Simulation summary

At the PBEsol ΔSCF on r²SCAN+rVV10 geometries level, a Mo atom (bonded to 6 F, and to O of the surface) of intact adsorbed MoF6 on In2O3(111) (bixbyite, clean surface) (θ = 0.56 nm⁻²) (remark: not checked against measurements; partly dissociated, with a bond stretched by over 18%; at best metastable, as a reacted form is lower; a bond of the surface opens; less sure, as electrons probably drifted into a level that the hole pulls down; less sure for a transition metal in a compound) shows a Mo 3d5/2 binding energy shift relative to Mo bonded to 6 F in gas-phase MoF6 of -4.39 eV.
At the DFT-PBEsol level, W at the Σ3 (111)[1-10] symmetric tilt grain boundary in fcc Ir (one solute atom per 0.77 nm²) (remark: only its sign in r2SCAN was checked against measurements) shows a free-surface minus interface segregation energy per solute atom (Rice-Wang, negative = embrittling), with the most stable site on either fracture surface of -0.24 eV.
According to HSE06 on r²SCAN+rVV10 geometries, a bilayer of α-In2Se3-type In2S3 (fourfold side down) on α-In2Se3-type In2S3 (fourfold side up) in AcBbA BcCaB stacking (under a vertical pressure of 2 GPa, sites lettered from the bottom, anions in capitals) (remark: not checked against measurements; a layer's own planes slip at some shifts, so it may keep its form only by symmetry) has a site-averaged interlayer electrostatic potential difference φ_upper − φ_lower of 32.8 mV.
According to rev-vdW-DF2, the band of the O-H stretch of OH bonded to two Al (the lower in wavenumber of 2 such; one mode per cell) on Al2O3 (amorphous, surface OH: 7.2 nm⁻²) (cell covering 1.1 square nanometres) (remark: one small patch, and a learned potential made the glass) has an average interatomic distance in the bonds that stretch of 0.978 Å.
According to DD-PBE0 on HSE06 geometries, the nickel–sulfur complex (Ni_i–S_Si) in diamond cubic silicon (Fd-3m) (charge +1, spin 1/2, about C1 symmetry, nucleus: Si with 4 Si at 2.35 to 2.37 Å, 4.79 Å from the atom with the most spin) has an integrated spin magnetization in the atom's Voronoi volume of 0.022 electrons.
At the HSE06+D3(BJ) level, an O dangling bond (backed by three Hf) with F in place of the O near the interface of amorphous HfO2 on monolayer MoS2 (distance from interface 2 into the amorphous HfO2: 1.5 Å) (remark: one site in one model) shows a spin-only total magnetic moment of the supercell, charge state 0 of 0.00 μB, a nearest-neighbor distance of the F atom, to Hf, charge state 0 of 2.110 Å and a partial charge of the fluorine atom from intrinsic atomic orbitals, charge state 0 of -0.52 e.
According to optB88-vdW on rev-vdW-DF2 geometries, an ordered monolayer of the carboxylic acid C7H5F9O2 (R-COOH → RCOO* + ½ H2, R = 1H,1H,2H,2H-perfluorohexyl) on pristine (111) facet of Ni (1-molecule cell, 2.4 molecules/nm²) (remark: not checked against measurements; noisy by about 0.05 eV) has a substrate workfunction (WF) before SAM deposition of 5.38 eV.
At the r²SCAN ΔSCF on r²SCAN+rVV10 geometries level, an N atom (in C9H17HfN2; bonded to 2 C and Hf, and to Al of the surface; one of 2 alike) of reacted HfCp(NMe2)3 (split into C9H17HfN2 (on Al and N) and C2H6N (on Al)) on bare AlN(10-10) surface (θ = 0.59 nm⁻²) (remark: not checked against measurements; other products may be lower) shows a N 1s CLS referenced to N bonded to 2 C and Hf in free CpHf(NMe2)3, average of 3 like atoms of 0.86 eV, an initial-state contribution to the N 1s core-level binding-energy shift relative to N bonded to 2 C and Hf in gaseous HfCp(NMe2)3, averaged over 3 such atoms of 1.84 eV and a ΔE_FS(N 1s) relative to N bonded to 2 C and Hf in gaseous HfCp(NMe2)3, mean over 3 such atoms of -0.98 eV.
At the r²SCAN+rVV10//rev-vdW-DF2 level, the reaction Ni(dmap)2(g) + 3 SiH2Cl2(g) → NiSi2(s) + CH3N(CH3)CH2C(CH3)O(g) + CH3CHCH2(g) + CH3NCH2(g) + SiCl2(g) + H2(g) + 4 HCl(g) + H2O(g) (dmap: 1-dimethylamino-2-propoxide) (remark: this method missed its lab check, putting depositions too far uphill) shows an electronic energy of reaction of 5.59 eV, a Gibbs free energy change at 200 °C for gaseous reactants and products each at 1 bar of 0.53 eV, a Gibbs free energy change at 300 °C for gaseous reactants and products each at 1 bar of -0.43 eV and a Gibbs free energy change at 400 °C for gaseous reactants and products each at 1 bar of -1.39 eV.
According to DFT-HSE06, the manganese–magnesium complex (Mn_Ga–Mg_Ga) in wurtzite gallium(III) nitride (charge 0, spin 3/2, about Cs symmetry, nucleus: Ga with 4 N at 1.94 to 1.98 Å, 3.18 Å from the atom with the most spin, mean of 2 alike) (remark: the isotropic part lacks core polarization) has a gallium-69 contact hyperfine constant of 29.9 MHz and a ⁶⁹Ga anisotropic hyperfine parameter b (A∥ = a + 2b) of 1.78 MHz.
At the r²SCAN molecular dynamics level, the recoil ejection of HfCl from the surface of aminated monoclinic HfO2(001), with 3.8 bridging NH2 and 3.8 bridging OH per nm², then modified (NH2 replaced by Cl: 3.8 per nm²) (collective outward surface-normal recoil of 14.53 eV on HfCl with its co-shared ligands, 5 Hf-O and 1 Cl-Hf substrate bonds, Hf 2.26 Å below the highest atom, 1.06 nm² cell, 0 K, one trajectory, ejecta = kicked atoms and ligands that came along, less those that separated) (remark: may be off, as the trajectory didn't conserve energy well) shows a Δz of the departing fragment at 14.8 fs of 0.52 Å, a Δz of the departing fragment at 31.3 fs of 1.04 Å, a Δz of the departing fragment at 49.3 fs of 1.53 Å, a Δz of the departing fragment at 71.8 fs of 2.03 Å, a Δz of the departing fragment at 98.8 fs of 2.51 Å and a Δz of the departing fragment at 132.25 fs of 3.01 Å.
At the ωB97M-V//r²SCAN+rVV10 level, the reaction Ni* + 2 F* + 2 SiI4(g) → Ni vacancy + NiI2(g) + 2 SiFI3(g) at a top Ni atom (originally bonded to 5 F) on NiF2(110) (1.20 nm² cell) (remark: r2SCAN+rVV10 missed its lab check on which materials etch) shows an overall ΔE per removed atom of 3.02 eV.
At the r²SCAN molecular dynamics level, the recoil ejection of MoBr from the surface of initially clean Mo(110) surface with Br at a coverage of 4.8 × 10¹⁴ cm⁻² (whole MoBr group kicked away from the surface along its normal, ligands shared with neighbours included, 10 Mo-Mo and 2 Br-Mo surface bonds, Mo 2.13 Å below the topmost atom, 0.84 nm² slab cell at 0 K, single trajectory, 9.63 eV recoil) shows a MoBr center-of-mass kinetic energy along the surface normal at 171.67 fs of 1.05 eV, a MoBr center-of-mass kinetic energy along the surface normal at 231.67 fs of 0.40 eV and a MoBr center-of-mass kinetic energy along the surface normal at 327.67 fs of 0.16 eV.
According to r²SCAN+rVV10, diamond(111), with one H on each top C atom, after replacing 9.1 H per nm² by Cl (simulation cell with a 0.88 nm² cross-section parallel to the surface) (remark: from a provisional projection) has a ⟨ICOHP⟩ of intact C–C back bonds, before modification, surface C sites taking up 1 added Cl of -10.78 eV and a ⟨ICOHP⟩ of intact C–C backbonds, after modification, surface C with 1 added Cl of -10.76 eV.
At the r²SCAN+rVV10 level, a shorted thin-film capacitor of wurtzite-structured Al0.67Sc0.33N(0001) with Ti-terminated TiN(111) as top and bottom electrodes (8 cation planes thick, ordered alloy with zigzag chains of the rarer cation, rock-salt TiN strained to fit the film, abrupt single-domain model, polarized from bottom to top, with one added H atom in the bottom electrode, one per 55 Å², neutral cell, planes counted from the interface that the polarization points away from) (remark: not checked against measurements; the electrode is strained by up to 5.6%) shows a layer-resolved defect-induced band shift vs. E_F (cation layer 1) of -0.02 eV, a layer-resolved defect-induced band shift vs. E_F (cation layer 2) of 0.00 eV, a layer-resolved defect-induced band shift vs. E_F (cation layer 3) of 0.00 eV, a layer-resolved defect-induced band shift vs. E_F (cation layer 4) of 0.00 eV, a layer-resolved defect-induced band shift vs. E_F (cation layer 5) of 0.00 eV and a layer-resolved defect-induced band shift vs. E_F (cation layer 6) of 0.00 eV.
According to RPBE//rev-vdW-DF2, dissociation of adsorbed H2 into 2 adsorbed H on Rh(111) precovered with 2.5 MeCp per nm² (1.57 nm² of surface per periodic cell) (remark: no saddle, as the path falls straight to the products) has an E_max(proposed path) − E(separately adsorbed products) of 0.85 eV.
According to DFT-r2SCAN, an O atom (bonded to 1 In, 2 Ga and 1 Zn; 3.74 Å from the defect) at interstitial H (charge +1; as a hydroxyl; nearest metals Ga at 2.5 Å, In at 2.6 Å, In at 2.6 Å, In at 2.8 Å and Zn at 3.2 Å) in amorphous indium gallium zinc oxide with an atomic ratio of In:Ga:Zn = 2:3:1 (remark: not checked against measurements; a learned potential made the glass; includes a lasting rearrangement of the glass; without the cell's charged background, about 0.2 eV higher per unit of positive charge; with the core hole its sign may differ) has an initial-state O 1s core-level shift (CLS) from the mean O binding energy in the defect-free film of 0.04 eV and an initial-state ΔBE(O 1s) vs. the same atom without the defect of 0.07 eV.
According to r²SCAN with HSE06 band edges, interstitial Ru in zinc-blende ZnS (F-43m) (in the growth that favours it most, with chemical potentials relative to the elements of 0 eV for Ru) (remark: a lower state may be missing; an unsure finite-size correction; not checked against measurements) has a formation energy at the VBM for charge state +3 of 1.26 eV.
At the r²SCAN+rVV10 level, the reaction O-La(iPrCp)2* + O3 → O-La(iPrCp)(iPrCpO3)* (oxidant's insertion; following O-H* + La(iPrCp)3 → O-La(iPrCp)2* + iPrCpH; the grafted La is bonded to two O and two OH of the surface) on α-cristobalite SiO2(101) with 4.9 single silanols per nm² (1.63 nm² cell) (remark: the reference surface relaxed to a lower form) shows a ZPE correction to the transition state energy, referenced to the separated reactants of 0.03 eV.
At the optB88-vdW//rev-vdW-DF2 level, the reaction SiCl2N(CH3)2* → N(CH3)2* + SiCl2* on Ni/Si-terminated NiSi(010) (axes b < a < c) (remark: the same calculation in rev-vdW-DF2 missed its lab check) shows an E_TS − E_IS, with the adsorbed reactant as initial state of 0.52 eV.
At the DFT-r2SCAN level, As on In's site at the In core of the 30° Shockley partial in indium(III) phosphide (F-43m) (Burgers vector 1/6⟨112⟩, line along ⟨110⟩, glide plane (111), core structure: glide set, with its core atoms paired along the line, one defect per 16.7 Å of line) (remark: this method missed its lab check in Si; includes the potential of a charged line, which depends on the cell) shows an E_b to the dislocation, attraction positive, E_F − E_VBM = 65% of E_g, q = +2 at the core and +1 in the bulk of 1.64 eV, a defect–dislocation interaction energy at defect charge q = +2, with attraction counted as positive of 2.00 eV and a defect–dislocation interaction energy at defect charge q = +1, with attraction counted as positive of 1.48 eV.
At the TASK on r²SCAN+rVV10 geometries level, an MFM capacitor at V = 0 (film: Pca21 Hf0.5Zr0.5O2 (001), both electrodes: TaN (111) with Ta termination) (8 cation planes thick, ordered alloy, rock-salt TaN strained to fit the film, abrupt single-domain model, polarization counted from cubic fluorite, with 1 O added for each outermost cation at its top interface, polarized away from the top interface) (remark: not checked against measurements; an electrode reconstructed in the reference capacitor) shows a top-interface n-type SBH change from its stoichiometric value of -0.13 eV.
At the LAK on r²SCAN geometries level, an O atom (bonded to 1 In, 1 Ga and 2 Zn; 2.75 Å from the defect) at interstitial H (charge -1; as a hydroxyl; nearest metals In at 2.4 Å, In at 2.6 Å, Zn at 2.6 Å, Zn at 2.8 Å and Ga at 2.9 Å) in a-InGaZnO4 (cooling rate 270 K/ps) (remark: such values missed their lab check; a learned potential made the glass; it may ionize in a larger cell; metals trap two of the electrons, and in HSE06 such forms are almost never as stable as charge +1; includes a lasting rearrangement of the glass) shows a ¹⁷O quadrupolar coupling constant C_Q of -2.41 MHz.
At the r²SCAN+rVV10 level, a surface Cu atom (bonded to 8 Cu, and to Si of the adsorbate; level with the adsorbate-free surface's top heavy atom) beside reacted SiH3(NiPr2) (split into C6H16NSi (on Cu) and H (on Cu)) on pristine copper (100) substrate (θ = 0.99 nm⁻²) (remark: other products may be lower) shows a d_min(Cu–Cu) of 2.48 Å, a longest Cu–Cu bond length of 2.58 Å and a surface–adsorbate Cu–Si bond length of 2.40 Å.